Simulation summary

## FeCo5 [P-3m1], (10-10) surface, 6.8 Å film
HSE12s results
remark: doubtful: the cells may differ in a second way, such as a distortion that only some of them made, so their differences needn't come from the stated change
electronic density of states near the Fermi level (within about 0.2 eV): 0.259 states/eV per atom
spin polarization near the Fermi level: -17.00 %
largest single-site spin moment (m_max): 3.373 μB

## La3V2N6 [I4/mmm], (101) surface, 7.6 Å film
r2SCAN+SOC results
electronic density of states near the Fermi level (within about 0.2 eV): 0.239 states/eV per atom

## CuAgBa2 [#11], (0 1 0) facet, 4.6 Å film
r2SCAN+rVV10 results
remark: doubtful
electronic density of states near the Fermi level (within about 0.2 eV): 0.453 states/eV per atom

## NiAu3 [P4/mmm], (110) surface, 10.2 Å film
HSE06 results
electronic density of states near the Fermi level (within about 0.2 eV): 0.287 states/eV per atom

## Au5Ag4Ge [P4/mmm], (101) surface, 11.4 Å film
r2SCAN+SOC results
electronic density of states near the Fermi level (within about 0.2 eV): 0.314 states/eV per atom

## Fe3Ta2La [#123], (1 1 0) facet, 8.6 Å film
HISS results
electronic density of states near the Fermi level (within about 0.2 eV): 0.435 states/eV per atom
spin polarization near the Fermi level: -2.28 %
largest single-site spin moment (m_max): 2.778 μB

## Ti4TaN4 [I4/m], (100) surface, 6.6 Å film
PBEsol results
electronic density of states near the Fermi level (within about 0.2 eV): 0.553 states/eV per atom

## Ni2CaP4 [#70], (1 0 0) facet, 6.4 Å film
r2SCAN results
electronic density of states near the Fermi level (within about 0.2 eV): 0.482 states/eV per atom

## Cu2Au7 [#189], (10-10) facet, 6.7 Å film
vdW-DF-cx results
electronic density of states near the Fermi level (within about 0.2 eV): 0.279 states/eV per atom

## ZrAuInTe3, thin (010)-oriented layer, about 8 Å thick (on the ordered crystal's own axes), with Ag for the outermost In
HSE06 results
electronic density of states near the Fermi level (within about 0.2 eV): 0.111 states/eV per atom

## Ru3Ir [P-6m2]
PBEsol results
electronic density of states near the Fermi level (within about 0.2 eV): 0.749 states/eV per atom
mean Fermi speed: 6.176 10⁵ m/s

## AgMgSr, thin (100)-oriented layer, about 8 Å thick (on the ordered crystal's own axes), with Au for the outermost Ag
HSE06 results
electronic density of states near the Fermi level (within about 0.2 eV): 0.331 states/eV per atom

## Au2Sb [#194]
HSE06 results
electronic density of states near the Fermi level (within about 0.2 eV): 0.272 states/eV per atom

## GaNiMgSr [#160]
HSE12s results
electronic density of states near the Fermi level (within about 0.2 eV): 0.477 states/eV per atom
mean Fermi speed: 6.487 10⁵ m/s

## Al4Ni2RhIr [#166], (11-20) facet, 10.4 Å film
vdW-DF2 results
electronic density of states near the Fermi level (within about 0.2 eV): 0.430 states/eV per atom

## PtNb2Se6 [C2/m], sheet, 2 layers
rVV10 results
electronic density of states near the Fermi level (within about 0.2 eV): 0.204 states/eV per atom

## NiTiGe2 [#129], (1 0 0) facet, 7.4 Å film
LDA results
electronic density of states near the Fermi level (within about 0.2 eV): 0.841 states/eV per atom

## BaPdP [I41md]
r2SCAN+SOC results
electronic density of states near the Fermi level (within about 0.2 eV): 0.575 states/eV per atom

## Al2CuRu3 [#164], (10-10) facet, 7.3 Å film
HSE12s results
electronic density of states near the Fermi level (within about 0.2 eV): 0.394 states/eV per atom

## Ca3Pt2In3 [P-62m], (10-10) surface, 6.4 Å film
optB88-vdW results
remark: doubtful
electronic density of states near the Fermi level (within about 0.2 eV): 0.767 states/eV per atom

## In3AuSr3Ge2 [#189], (10-10) facet, 13.0 Å film
r2SCAN results
electronic density of states near the Fermi level (within about 0.2 eV): 0.401 states/eV per atom

## Ni2Mn3 [#123], (0 0 1) facet, 7.6 Å film
PBEsol results
remark: doubtful
electronic density of states near the Fermi level (within about 0.2 eV): 1.087 states/eV per atom
spin polarization near the Fermi level: 21.70 %
largest single-site spin moment (m_max): 2.683 μB

## InAgLa4 [#123], (1 1 0) facet, 8.3 Å film
r2SCAN+D3(BJ)-ATM results
electronic density of states near the Fermi level (within about 0.2 eV): 1.337 states/eV per atom

## Mo5NbTa4 [#123], (1 1 0) facet, 9.0 Å film
optB88-vdW results
remark: doubtful
electronic density of states near the Fermi level (within about 0.2 eV): 0.810 states/eV per atom